zinc-blende LiCl; PBE+D3 (remark: doubtful: it includes the strain energy of another functional's geometry); total energy with respect to the NaCl-type structure 4.92 meV/atom
GeTe (space group P6_3/mmc); LDA; total energy with respect to the NaCl-type structure 66.57 meV/atom
PbSe (space group P6_3/mmc); PET-OMat-S (machine-learned potential) (remark: doubtful: it includes the strain energy of another functional's geometry); total energy with respect to the NaCl-type structure 70.27 meV/atom
AlN (space group P-6m2); r²SCAN (remark: doubtful: it includes the strain energy of another functional's geometry); total energy with respect to the NaCl-type structure 714.7 meV/atom